First-principles data

LiCu6Ge in #187 | r2SCAN+rVV10 | formation energy -0.01 eV/atom
YPdAl2 in #63 | hybrid DFT (HSE06) (remark: doubtful: it includes the strain energy of another functional's geometry) | formation energy -0.93 eV/atom
Rb2GaF5 in #123 | PET-MAD-S 1.6 (machine-learned potential) | formation energy -3.07 eV/atom
Ba2SrW2O9 in R-3m | DFT (LDA) | formation energy -3.16 eV/atom